Computed values

At the DFT (r2SCAN) level, a Sc dopant on a Mo site (ScMo) (5-fold site) in Mo2TlO2Cl7 (space group P-1, No. 2) (1 in every 8 substituted) shows a net spin moment of the cell of 5 μB and a largest spin moment on one atom of 0.821 μB.

According to DFT (LDA), an atomically thin sheet of ThOI2 (space group R3m, No. 160) (thickness of 2 layers) has an electron affinity of 4.51 eV.

At the DFT (r2SCAN) level, a Ga dopant on a Si site (GaSi) in RhLa2Si3 (space group P6/mmm, No. 191) (1 in every 12 substituted) shows a density of states within about 0.4 eV of the Fermi level of 0.461 states/eV per atom.

According to GFN1-xTB (tight binding), a neutral vacant Ge site (VGe) (site 1 of 5) in SnGe9 (space group I-4m2, No. 119) (calculated in a cell of 30 atoms) has a density of states within about 0.4 eV of the Fermi level of 0.291 states/eV per atom.

According to DFT (r2SCAN), an Ag dopant on a Cd site (AgCd) in CdMgCs2P2 (space group P-4m2, No. 115) (1 in every 8 substituted) has a lattice constant a of 4.505 Å, a lattice constant c of 8.721 Å, a mean distance from the doped site to its 4 nearest neighbours of 2.705 Å and a change in volume per atom of -0.285 %.

According to DFT (r2SCAN), the (11-20) face of AcCsS2 (space group R3m, No. 160) (8.8 Å slab) has an ionization potential of 4.21 eV.

At the r²SCAN+D3(BJ) level, the (110) face of alpha-VNaO3 (13.8 Å slab) shows an electron affinity of 4.03 eV.

At the vdW-DF level, an atomically thin sheet of PtSe2 (space group R-3m, No. 166) (thickness of 2 layers) shows an ionization potential of 5.53 eV.

At the DFT (r2SCAN) level, the (11-20) face of In2Mg7 (space group P-31m, No. 162) (5.5 Å slab) shows a mean distance to the nearest neighbour of 2.903 Å, a distance between the film's outermost nuclei of 3.487 Å and a shortest distance between two atoms of 2.874 Å.

According to DFT (LDA), a neutral Al vacancy in VAl2Cl8 (space group C2/c) (44-atom cell, from the pure elements) (remark: doubtful: it includes the strain energy of another functional's geometry) has a formation energy of 2.72 eV.

According to optB88-vdW, ScTiPd6 (space group P4/mmm) (remark: doubtful) has a density of states within about 0.4 eV of the Fermi level of 0.561 states/eV per atom.

At the DFT (r2SCAN) level, Ag4RuY5 (space group P4/mmm, No. 123) shows a volume of 22.9 Å³/atom.

According to DFT (r2SCAN), the (101) face of IrNb (space group P4/mmm, No. 123) (6.9 Å slab) has a mean distance to the nearest neighbour of 2.707 Å.

According to SevenNet-l3i5 (machine-learned potential), Ir5Sc4Y (space group P4/mmm, No. 123) has a shear modulus (Hill average) of 32.99 GPa, a Young's modulus (Hill average) of 92.42 GPa, an elastic constant C11 of 165.8 GPa, an elastic constant C12 of 145.8 GPa, an elastic constant C13 of 147.1 GPa and an elastic constant C33 of 192.4 GPa.

According to DFT-PBEsol, the (010) face of Pb3SSe2 (space group P2_1/m, No. 11) (6.4 Å slab) has an electron affinity of 4.02 eV.

According to r²SCAN+rVV10, the (11-20) face of rhombohedral In2O3 (8.3 Å slab) has an ionization potential of 6.86 eV. In the lab, In2O3 (Ia-3) shows an ionisation energy of 8.15 eV.